gaseous Cu(NEt2) (name: (diethylamido)copper) was studied in ωB97M-V without VV10//ωB97X-D3(BJ) (remark: not checked against measurements), where its mean static electronic polarizability equals 13.6 Å³.